DFT results

Q: What does r2SCAN give for B for Si in the film (site 7, with 4 Ti, 2 Ge and 2 Si as neighbours) at a contact of amorphous Ti0.33(Si,Ge)0.67 on Si0.5Ge0.5, sample 4?
A: The dopant-induced volume change is -5.34 Å³, the energy remaining after the dopant is removed is 0.0018 eV and the unrecovered volume change after removing the dopant (magnitude) is 0.23 Å³.

Q: What does r2SCAN (our DFT code, relaxing) give for a (10-13) ruthenium grain boundary with the atom at its small-volume site removed?
A: The ΔE_seg per defect is -0.928 eV, the boundary energy γ is 2.22 J/m^2, the excess volume per unit area is 0.525 Å and the RA product is 0.5756 fΩ m².

Task: estimate the PET-MAD (a learned potential) result for oxygen on Ni_ML/Ir(111).
Answer: oxygen adsorption energy (θ = 1/4 ML) -3.92 eV, differential Ead of O (θ from 1/4 to 1/2 ML) -3.40 eV, oxygen adsorption energy for the coverage step from 1/2 to 1 ML -2.23 eV and perpendicular O vibrational frequency at 1/4 ML 431 1/cm

Task: estimate the HSE06 with spin–orbit coupling result for Sb substituting for Si in atomic layer 2 of the interface between amorphous Ti₀.₅₀Si₀.₅₀ and Si (site 4, coordinated by 2 Ti and 3 Si, sample 23).
Answer: energy of segregation from the bulk -1.47 eV and ΔSBH for electrons -0.278 eV

Q: What does a tunnelling model on r2SCAN (VASP, unrelaxed, spin orbit: False) give for In for Si in plane 1 (site 1, with 1 Ti and 4 Si as neighbours) at a contact of amorphous Ti0.50Si0.50 on Si, wide sample 9?
A: The base-10 logarithm of the contact resistivity in Ω·cm² is -9.04.

Q: What does PET-MAD (a learned potential, unrelaxed) give for sample 5 of the junction between amorphous Ti₀.₅₀(Si,Ge)0.50 and the underlying Si₀.₅Ge₀.₅ with one S atom in an interstice of the film (site 2, coordination shell of 1 Ti, 2 Ge and 2 Si)?
A: The energy of segregation from the bulk is -0.045 eV.

Task: estimate the PET-MAD (a learned potential) result for a Σ7(123) grain boundary in Cu with S in hole 1 and C in hole 2.
Answer: ΔE_seg per defect -0.658 eV, boundary energy γ 0.0414 J/m^2 and excess volume per unit area 1.08 Å

Q: What does a tunnelling model on HSE06 with spin–orbit coupling give for the P-doped a-Ni₀.₅₀(Si,Ge)0.50/Si₀.₅Ge₀.₅ interface (sample 4, dopant on Si site 4 in layer 2, coordination 1 Ni + 2 Ge + 2 Si)?
A: The base-10 logarithm of the contact resistivity in Ω·cm² is -8.78.